Simulation summary

free-standing HfO2 slab (parent phase: polar orthorhombic Pca21, orientation: (001), cation layers: 6), polar along c, added OH⁻/H⁺ ion pairs at 1 per 26 Å² cell, anion on the positive face and cation on the negative / r2SCAN+rVV10 (remark: not checked against measurements) / average Bader charge on the cations of cation plane 1, counting from the surface with positive polarization charge: 2.62 e / average Bader charge on the cations of cation plane 2, counting from the surface with positive polarization charge: 2.66 e / average Bader charge on the cations of cation plane 3, counting from the surface with positive polarization charge: 2.66 e / average Bader charge on the cations of cation plane 4, counting from the surface with positive polarization charge: 2.66 e / average Bader charge on the cations of cation plane 5, counting from the surface with positive polarization charge: 2.66 e / average Bader charge on the cations of cation plane 6, counting from the surface with positive polarization charge: 2.62 e
free-standing Hf0.5Zr0.5O2 slab (parent phase: polar orthorhombic Pca21, orientation: (001), cation layers: 6), c as the polar axis, Hf and Zr alternating plane by plane, 1 by 2 supercell of area 53 Å² with 1 O²⁻ shifted to its positive face from its negative face / r2SCAN+rVV10 (remark: not checked against measurements; it may have no barrier to the lower form; only metastable) / average Bader charge on the cations of cation plane 1, counting from the surface with positive polarization charge: 2.58 e / average Bader charge on the cations of cation plane 2, counting from the surface with positive polarization charge: 2.66 e / average Bader charge on the cations of cation plane 3, counting from the surface with positive polarization charge: 2.67 e / average Bader charge on the cations of cation plane 4, counting from the surface with positive polarization charge: 2.67 e / average Bader charge on the cations of cation plane 5, counting from the surface with positive polarization charge: 2.65 e / average Bader charge on the cations of cation plane 6, counting from the surface with positive polarization charge: 2.58 e